First-principles data

| compound | case | method | remark | activation barrier [eV] | E$_{TS}$ − E$_{products}$(ads) [eV] | overall activation energy with desorption included, taken as the largest climb from any state to a later one [eV] |
|---|---|---|---|---|---|---|
| Cu(111) with 1.1 Cl per nm² on its terrace | etch step *Cu + *Cl → CuCl(g) (the Cu is an adatom, and takes Cl from the terrace), 0.88 nm² cell | rev-vdW-DF2//r²SCAN+rVV10 | not checked against measurements; a higher saddle may lie on the way | 0.11 | 0.19 | 2.41 |